With r2SCAN, we obtain for tetragonal ZrPbO4 in I-4m2 a ρ of 6.579 g/cm3, an average nearest-neighbor distance ⟨dNN⟩ of 2.103 angstrom, a mean Pb–neighbor distance (6 nearest neighbors) of 2.167 angstrom and a mean Zr–neighbor distance (6 nearest neighbors) of 2.114 angstrom.
With r2SCAN, we obtain for rhombohedral BaAs2B2O7 in R32 a ρ of 4.538 g/cm3, an average nearest-neighbor distance ⟨dNN⟩ of 1.631 angstrom, an a-axis lattice constant of 4.933 angstrom, a lattice parameter c of 21.91 angstrom and an average distance from the As site to its 3 nearest neighbors of 1.779 angstrom.
In experiments on TiAl3 (Pm-3m), a = 4.001 Å (metastable L1_2, AuCu3 type, made by mechanical alloying). In experiments on TiAl3 (I4/mmm), the density is 3.4 g/cm³. With r2SCAN, we obtain for cubic titanium trialuminide a ρ of 3.456 g/cm3, an average nearest-neighbor distance ⟨dNN⟩ of 2.797 angstrom, an a-axis lattice constant of 3.956 angstrom and an average distance from the Al site to its 12 nearest neighbors of 2.797 angstrom.
Calculations on rhombohedral Hg7S4Se3 in R3m with r2SCAN yield a ρ of 7.625 g/cm3, an average nearest-neighbor distance ⟨dNN⟩ of 2.596 angstrom, an a-axis lattice constant of 4.267 angstrom, a lattice parameter c of 73.31 angstrom and an average distance from the Hg site to its 4 nearest neighbors of 2.616 angstrom.
Calculations on RbRhTe2 in R3m with r2SCAN yield a ρ of 6.223 g/cm3, an average nearest-neighbor distance ⟨dNN⟩ of 2.930 angstrom, an a-axis lattice constant of 4.121 angstrom, a lattice parameter c of 24.14 angstrom and an average distance from the Te site to its 3 nearest neighbors of 2.706 angstrom.
With r2SCAN, we obtain for trigonal cadmium orthosilicate in P-3m1 a ρ of 5.697 g/cm3, an average nearest-neighbor distance ⟨dNN⟩ of 1.838 angstrom, an a-axis lattice constant of 6.419 angstrom, a lattice parameter c of 5.177 angstrom and an average distance from the Cd site to its 6 nearest neighbors of 2.330 angstrom.
Calculations on Zn2Cd2SeTe3 in Amm2 with HSE06 yield a ρ of 5.564 g/cm3, an average nearest-neighbor distance ⟨dNN⟩ of 2.635 angstrom, an a-axis lattice constant of 4.394 angstrom, a lattice constant b of 8.833 angstrom, a lattice parameter c of 12.57 angstrom and a mean Zn–neighbor distance (4 nearest neighbors) of 2.637 angstrom.
Calculations on monoclinic aluminum antimonate in P2/c with r2SCAN yield a ρ of 5.892 g/cm3, an average nearest-neighbor distance ⟨dNN⟩ of 1.910 angstrom, an a-axis lattice constant of 4.463 angstrom, a lattice constant b of 5.453 angstrom, a lattice parameter c of 4.928 angstrom and a conventional unit cell angle β of 90.21 °.
Calculations on orthorhombic IrGa2 in Immm with r2SCAN yield a ρ of 12.85 g/cm3, an average nearest-neighbor distance ⟨dNN⟩ of 2.620 angstrom, an a-axis lattice constant of 2.964 angstrom, a lattice constant b of 3.639 angstrom, a lattice parameter c of 7.947 angstrom and an average distance from the Ga site to its 12 nearest neighbors of 2.735 angstrom.
Calculations on tetragonal AuPd2In in P4/mmm with r2SCAN yield a ρ of 13.06 g/cm3, an average nearest-neighbor distance ⟨dNN⟩ of 2.840 angstrom, an a-axis lattice constant of 4.144 angstrom, a lattice parameter c of 3.884 angstrom and an average distance from the Pd site to its 12 nearest neighbors of 2.870 angstrom.
With r2SCAN+D3(BJ), we obtain for SrCaBi4O8 in Cm a ρ of 7.441 g/cm3, an average nearest-neighbor distance ⟨dNN⟩ of 2.113 angstrom, an a-axis lattice constant of 19.14 angstrom, a lattice constant b of 4.284 angstrom, a lattice parameter c of 5.961 angstrom and a conventional unit cell angle β of 94.44 °.
Calculations on CsRbAuSb in P21/m with r2SCAN yield a ρ of 5.530 g/cm3, an average nearest-neighbor distance ⟨dNN⟩ of 3.164 angstrom, an a-axis lattice constant of 6.486 angstrom, a lattice constant b of 7.163 angstrom, a lattice parameter c of 7.445 angstrom and a conventional unit cell angle β of 111.1 °.
Calculations on monoclinic Ba2Ca4SeS5 in C2/m with r2SCAN yield a ρ of 3.435 g/cm3, an average nearest-neighbor distance ⟨dNN⟩ of 2.875 angstrom, an a-axis lattice constant of 7.405 angstrom, a lattice constant b of 12.74 angstrom, a lattice parameter c of 7.403 angstrom and a conventional unit cell angle β of 111.1 °.
Calculations on cubic ErInCu4 in F-43m with PBEsol yield a ρ of 9.885 g/cm3, an average nearest-neighbor distance ⟨dNN⟩ of 2.656 angstrom, an a-axis lattice constant of 7.116 angstrom and an average distance from the In site to its 16 nearest neighbors of 2.982 angstrom.
With HSE06, we obtain for orthorhombic CsAuCaTe2 in Cmme a ρ of 5.019 g/cm3, an average nearest-neighbor distance ⟨dNN⟩ of 2.946 angstrom, an a-axis lattice constant of 7.899 angstrom, a lattice constant b of 17.01 angstrom, a lattice parameter c of 6.157 angstrom and an average distance from the Ca site to its 4 nearest neighbors of 3.106 angstrom.
With r2SCAN, we obtain for trigonal RbHgBiCl6 in P312 a ρ of 3.825 g/cm3, an average nearest-neighbor distance ⟨dNN⟩ of 2.765 angstrom, an a-axis lattice constant of 7.044 angstrom, a lattice parameter c of 7.150 angstrom and a mean Cl–neighbor distance (2 nearest neighbors) of 2.711 angstrom.
With PBEsol, we obtain for monoclinic Ca3Cd6BiSb2 in C2/m a ρ of 7.050 g/cm3, an average nearest-neighbor distance ⟨dNN⟩ of 3.109 angstrom, an a-axis lattice constant of 11.75 angstrom, a lattice constant b of 6.304 angstrom, a lattice parameter c of 7.984 angstrom and a conventional unit cell angle β of 96.53 °.
With r2SCAN+D3(BJ), we obtain for orthorhombic SiTeS in Ima2 a ρ of 3.410 g/cm3, an average nearest-neighbor distance ⟨dNN⟩ of 2.266 angstrom, an a-axis lattice constant of 5.888 angstrom, a lattice constant b of 5.961 angstrom, a lattice parameter c of 10.42 angstrom and a mean S–neighbor distance (2 nearest neighbors) of 2.150 angstrom.
Calculations on YTaN2O in Ima2 with PBEsol yield a ρ of 8.519 g/cm3, an average nearest-neighbor distance ⟨dNN⟩ of 2.072 angstrom, an a-axis lattice constant of 7.770 angstrom, a lattice constant b of 5.586 angstrom, a lattice parameter c of 5.638 angstrom and an average distance from the Y site to its 5 nearest neighbors of 2.349 angstrom.
Calculations on tetragonal TiTaCd2 in P4/mmm with r2SCAN yield a ρ of 10.12 g/cm3, an average nearest-neighbor distance ⟨dNN⟩ of 2.864 angstrom, an a-axis lattice constant of 2.864 angstrom, a lattice parameter c of 9.077 angstrom and an average distance from the Cd site to its 12 nearest neighbors of 2.982 angstrom.
Calculations on rhombohedral Sc4Al3N7 in R-3m with r2SCAN yield a ρ of 4.238 g/cm3, an average nearest-neighbor distance ⟨dNN⟩ of 2.149 angstrom, an a-axis lattice constant of 3.050 angstrom, a lattice parameter c of 52.37 angstrom and an average distance from the Al site to its 6 nearest neighbors of 2.101 angstrom.
Calculations on ZnCdI4 in P2221 with r2SCAN yield a ρ of 4.596 g/cm3, an average nearest-neighbor distance ⟨dNN⟩ of 2.691 angstrom, an a-axis lattice constant of 6.448 angstrom, a lattice constant b of 11.99 angstrom, a lattice parameter c of 6.407 angstrom and an average distance from the I site to its 2 nearest neighbors of 2.722 angstrom.
With r2SCAN, we obtain for Ir2Cu in I4/mmm a ρ of 18.34 g/cm3, an average nearest-neighbor distance ⟨dNN⟩ of 2.648 angstrom, an a-axis lattice constant of 2.700 angstrom, a lattice parameter c of 11.13 angstrom and an average distance from the Cu site to its 12 nearest neighbors of 2.684 angstrom.
Calculations on trigonal GaInAsBi in P3m1 with r2SCAN yield a ρ of 6.437 g/cm3, an average nearest-neighbor distance ⟨dNN⟩ of 2.637 angstrom, an a-axis lattice constant of 4.396 angstrom, a lattice parameter c of 21.67 angstrom and an average distance from the Bi site to its 4 nearest neighbors of 2.776 angstrom.
Calculations on cubic Ag2LaCu in F-43m with r2SCAN yield a ρ of 8.163 g/cm3, an average nearest-neighbor distance ⟨dNN⟩ of 3.023 angstrom, an a-axis lattice constant of 6.982 angstrom and an average distance from the Ag site to its 8 nearest neighbors of 3.023 angstrom.
Calculations on cubic Ca2AlTaO6 in Fm-3m with r2SCAN yield a ρ of 5.657 g/cm3, an average nearest-neighbor distance ⟨dNN⟩ of 2.050 angstrom, an a-axis lattice constant of 7.669 angstrom and a mean Ca–neighbor distance (12 nearest neighbors) of 2.712 angstrom.
Calculations on MgHgMo2N4 in P-3m1 with r2SCAN yield a ρ of 8.353 g/cm3, an average nearest-neighbor distance ⟨dNN⟩ of 2.189 angstrom, an a-axis lattice constant of 2.918 angstrom, a lattice parameter c of 12.75 angstrom and an average distance from the Hg site to its 6 nearest neighbors of 2.918 angstrom.
With PBEsol, we obtain for VNb4N5 in P-6m2 a ρ of 7.994 g/cm3, an average nearest-neighbor distance ⟨dNN⟩ of 2.176 angstrom, an a-axis lattice constant of 2.900 angstrom, a lattice parameter c of 14.05 angstrom and an average distance from the V site to its 6 nearest neighbors of 2.111 angstrom.
With r2SCAN, we obtain for rhombohedral Ti3Co2PtGe3 in R32 a ρ of 8.714 g/cm3, an average nearest-neighbor distance ⟨dNN⟩ of 2.476 angstrom, an a-axis lattice constant of 7.143 angstrom, a lattice parameter c of 8.727 angstrom, a mean Pt–neighbor distance (3 nearest neighbors) of 2.458 angstrom and a mean Co–neighbor distance (3 nearest neighbors) of 2.344 angstrom.
When CdAs2O6 (P-31m) is measured, a = 4.83, c = 4.87 Å (PbSb2O6 type). Calculations on trigonal cadmium metaarsenate in P-31m with r2SCAN yield a ρ of 5.937 g/cm3, an average nearest-neighbor distance ⟨dNN⟩ of 1.890 angstrom, an a-axis lattice constant of 4.853 angstrom, a lattice parameter c of 4.913 angstrom and an average distance from the Cd site to its 6 nearest neighbors of 2.320 angstrom.
With r2SCAN, we obtain for tetragonal PbGe7 in P-4m2 a ρ of 5.957 g/cm3, an average nearest-neighbor distance ⟨dNN⟩ of 2.507 angstrom, an a-axis lattice constant of 4.116 angstrom, a lattice parameter c of 11.77 angstrom and an average distance from the Pb site to its 4 nearest neighbors of 2.673 angstrom.
Experiment gives CuFeO2 (R-3m) a density of 5.503 g/cm³ (delafossite, calculated from lattice constants, X-ray cell) and a = 3.03, c = 17.14 Å (delafossite, powder, 298 K, XRD). With r2SCAN, we obtain for delafossite cuprous ferrite a ρ of 5.543 g/cm3, an average nearest-neighbor distance ⟨dNN⟩ of 1.874 angstrom, an a-axis lattice constant of 3.023 angstrom, a lattice parameter c of 17.19 angstrom and an average distance from the Fe site to its 6 nearest neighbors of 2.034 angstrom.